Calculated properties

DFT-r2SCAN gives an O atom (bonded to 2 In, 1 Ga and 1 Zn; 2.94 Å from the defect) at an O vacancy holding one H (charge +1; as H on metal; the missing O was bonded to 1 In, 1 Ga and 1 Zn; nearest metals Zn at 1.9 Å, Ga at 2.0 Å, In at 2.2 Å, Ga at 2.6 Å and Ga at 2.9 Å) in am-InGaZnO4 (remark: such values missed their lab check; a learned potential made the glass; the sign means little, as η is near 1) a ¹⁷O quadrupolar coupling constant C_Q of 1.33 MHz and an asymmetry parameter of the nuclear quadrupole interaction of 0.92.